Calculated properties

ZrN [Fm-3m], Cd diffusion by exchange with a vacancy, substituting for Zr, as a complex with a vacant Zr site; r2SCAN; Bader charge of Cd (at the transition state) 0.93 e; magnetic moment of Cd (at the transition state) 0 μB; relaxation volume (at the transition state) 6.5 Å³; shortest Cd-N distance (at the transition state) 2.20 Å; shortest Cd-Zr distance (at the transition state) 2.68 Å
RhSi [Pnma], Cd on Si's site; r2SCAN; Bader charge of Cd 0.37 e; magnetic moment of Cd 0 μB; relaxation volume 8.5 Å³; shortest Cd-Rh distance 2.58 Å; shortest Cd-Si distance 2.73 Å
VN [P-6m2], Cd migration by the vacancy mechanism, on N's site, paired with a vacancy of N; r2SCAN (remark: a structure wasn't relaxed in its final electronic state); Bader charge of Cd (at the transition state) -0.40 e; magnetic moment of Cd (at the transition state) 0 μB; relaxation volume (at the transition state) 20.3 Å³; shortest Cd-V distance (at the transition state) 2.27 Å; shortest Cd-N distance (at the transition state) 2.62 Å
HfN [Fm-3m], Cd migration by the interstitial mechanism; r2SCAN; Bader charge of Cd (at the transition state) 0.47 e; magnetic moment of Cd (at the transition state) 0 μB; relaxation volume (at the transition state) 29.5 Å³; shortest Cd-N distance (at the transition state) 1.99 Å; shortest Cd-Hf distance (at the transition state) 2.34 Å
RuAl [Pm-3m], Cd diffusion by exchange with a vacancy, substituting for Ru, as a complex with a vacant Ru site; r2SCAN; Bader charge of Cd (at the transition state) -0.46 e; magnetic moment of Cd (at the transition state) 0 μB; relaxation volume (at the transition state) 8.9 Å³; shortest Cd-Al distance (at the transition state) 2.71 Å; shortest Cd-Ru distance (at the transition state) 2.88 Å
one Cd atom on free-standing monolayer 1H-MoSe2 with a vacancy of one Mo and three of its Se neighbours (cut from the upper face), where it lands from above; r2SCAN+rVV10; Bader charge of Cd 0.42 e; Hirshfeld moment of Cd 0.00 μB; net spin moment 0.0 μB; shortest Cd-Se distance 2.58 Å; shortest Cd-Mo distance 2.90 Å
Ni2Si [Pnma], one added atom of cadmium, on a Ni site, having kicked out the Ni atom; r2SCAN; Bader charge of Cd 0.38 e; magnetic moment of Cd 0 μB; relaxation volume 28.1 Å³; shortest Cd-Si distance 2.57 Å; shortest Cd-Ni distance 2.64 Å